DFT results

## In<sub>3</sub>Y<sub>2</sub>CeTe<sub>6</sub> (C2/m)
r2SCAN+rVV10 results
number of 5d electrons per cerium atom in filled states: 1.8
number of 4f electrons per cerium atom in filled states: 1.2
occupied Ce 4f band centre relative to the VBM: -0.93 eV
number of 4d electrons per yttrium atom in filled states: 1.8
number of 5s electrons per indium atom in filled states: 1.9
occupied In 5s band centre relative to the VBM: -4.25 eV